Computed values

Q: What does r²SCAN give for a (01-18)-oriented surface of Bi3NiY2La2S (#160)?
A: The adsorption energy of whole H2 in r2SCAN is -0.67 eV.

Task: estimate the r²SCAN result for a (110)-oriented surface of SnGa3Co4 (#229).
Answer: adsorption energy of whole H2 in r2SCAN -0.40 eV

Q: What does r²SCAN give for the (001) surface of SrRu3O6 (C2/m)?
A: The adsorption energy of whole H2 in r2SCAN is -0.19 eV.

Q: What does r²SCAN give for a (100)-oriented surface of irarsite (IrAsS) (#198)?
A: The adsorption energy of whole H2 in r2SCAN is -0.77 eV.

Q: What does r²SCAN give for a (103)-oriented surface of Y2PbO2 (#139)?
A: The adsorption energy of whole H2 in r2SCAN is -0.16 eV.

Task: estimate the r²SCAN result for a (100)-oriented surface of Ta6HfMg3O20 (#65).
Answer: adsorption energy of whole H2 in r2SCAN -0.23 eV

Task: estimate the r²SCAN result for a (110)-oriented surface of cubic perovskite ZrBaO3.
Answer: adsorption energy of whole H2 in r2SCAN -0.16 eV

Q: What does r²SCAN give for a (100)-oriented surface of SnSrK2O4 (#82)?
A: The adsorption energy of whole H2 in r2SCAN is -0.18 eV.